Calculated properties

With hybrid DFT (HSE06), we obtain for Pt on Ta's site in B-Ta2O5 (space group C2/c) (remark: spin-orbit coupling matters here, and is left out; less sure for a partly filled d or f shell; a charge may not be stable; an unsure finite-size correction; the host's gap is unsure) a (3-/5-) defect level above the top of the valence band of 4.53 eV and a (3-/5-) defect level below the bottom of the conduction band of 0.22 eV.
Calculations on MgZnO2 (Pmc2₁) with 3.12% Ce on the Zn site, 6.6×10²⁰ Ce atoms/cm³ (ordered-alloy model without spin-orbit coupling, periodic arrangement of neutral dopant atoms, undoped bulk r2SCAN cell dimensions) with LAK on r2SCAN geometries (remark: not checked against measurements) yield a Fermi energy measured from the bottom of the conduction band of 0.714 eV.